r2SCAN+rVV10 run on AcN [P6_3mc] finished: density = 8.12 g/cm³, energy above competing phases = 29 meV/atom, cohesive energy = 5.64 eV/atom
r2SCAN run on ThPd2 [Cmcm] finished: volume = 21 Å³ per atom
r2SCAN+rVV10 run on YHCl [R-3m] finished: magnetic moment = 0.0 μB per atom
r2SCAN run on BaMg2Bi2 [P-3m1] finished: electronic permittivity by r2SCAN = 10.54
r2SCAN run on MgPtAu [Pnma] finished: formation energy = -0.6 eV per atom
r2SCAN+rVV10 run on Hf2Ni [I4/mcm] finished: density = 13.14 g/cm³, energy above competing phases = 9 meV/atom, cohesive energy = 6.42 eV/atom, states at Fermi level = 0.66 per eV per atom
DD-r2SCANH with spin-orbit coupling run on tetragonal BiOCl [P4/nmm] finished: theoretical band gap = 3.8 eV; vs observed: band gap 3.19 eV
r2SCAN run on TlRhS2 [R-3m] finished: volume = 20 Å³ per atom